Calculated properties

The (100) face of CoNiSi4 (space group No. 129) (slab thickness = 5.6 Å) was studied in DFT-PBEsol, where its mean nearest-neighbor separation equals 2.294 Å, its z_max − z_min of the slab's atomic positions equals 3.922 Å and its minimum distance between any two atoms equals 2.267 Å. Within DFT-PBE, the (001) face of In2PtSr (space group No. 63) (slab thickness = 12.0 Å) is found to have a mean nearest-neighbor separation of 2.886 Å, a z_max − z_min of the slab's atomic positions of 11.11 Å and a minimum distance between any two atoms of 2.779 Å. The (11-20) surface of MgCdZn2O4 (space group P3m1) (6.7 Å film) was studied in DFT-PBE, where its mean nearest-neighbor separation equals 1.960 Å, its z_max − z_min of the slab's atomic positions equals 5.630 Å and its minimum distance between any two atoms equals 1.891 Å. The (110) face of BiKTl2 (space group No. 225) (slab thickness = 8.6 Å) was studied in DFT-PBE, where its mean nearest-neighbor separation equals 3.468 Å, its z_max − z_min of the slab's atomic positions equals 6.091 Å and its minimum distance between any two atoms equals 3.404 Å.